- intermetallic Zr₂TiIr₂In₃ (No. 38), (010) facet, 19.3 Å thick film: HISS calculated band gap 0.00 eV
- Sc₂AsSe (No. 166), (11-20) facet, 5.7 Å thick film: r²SCAN+SOC calculated band gap 0.00 eV
- intermetallic V₉W (No. 11): HSE03 calculated band gap 0.00 eV
- CdTe (Pbca), (110) surface, 9.0 Å film: HSE06 calculated band gap 2.00 eV [measured: bulk CdTe (F-43m): band gap 1.47 eV (300 K)]
- InGa4P4Sb (Imm2): MS-B86bl calculated band gap 0.29 eV
- hafnium tungsten ruthenium oxide HfW₂RuO₈ (No. 35), (010) facet, 10.3 Å thick film: r²SCAN calculated band gap 0.00 eV
- Ca6Pt5Au (Immm): HSE06 calculated band gap 0.00 eV
- intermetallic SrMgPd₄Sn₂ (No. 166), (11-20) facet, 6.8 Å thick film: GGA-PBEsol calculated band gap 0.00 eV
- CdBr2 (P63mc): HSE12s calculated band gap 4.22 eV [measured: CdBr2 (R-3m): band gap 4.5 eV]
- intermetallic Sc₅CoAg₄ (No. 123), (101) facet, 9.6 Å thick film: PBEsol+DMFT calculated band gap 0.00 eV
- intermetallic Mn₂Ga₅, (100) surface slab, thickness ≈ 9 Å, Sn substituted for the outermost Ga: GGA-PBEsol calculated band gap 0.00 eV
- Mg2CdO3 (P2/m): GGA-PBEsol calculated band gap 1.52 eV
- WSeO₆ (No. 148): mBJ calculated band gap 2.17 eV
- vanadium platinum nitride V₃PtN (No. 12), (110) facet, 10.6 Å thick film: GGA-PBEsol calculated band gap 0.00 eV
- YNbIr2Sb2 (Pmn21), (010) surface, 9.0 Å film: revTPSS (remark: doubtful: the gap is so narrow that the bands may be crossed or inverted) calculated band gap 0.06 eV
- Ba₂Mg₂BiSbH₂ (No. 11): rSCAN calculated band gap 1.15 eV